Task: estimate the MACE-MPA-0 (machine-learned potential) result for trigonal NiAgAl3 in P3m1.
Answer: ΔH_mix relative to Ag2Al3 (P-3m1) and Ni2Al3 (P-3m1) 14.45 meV atom⁻¹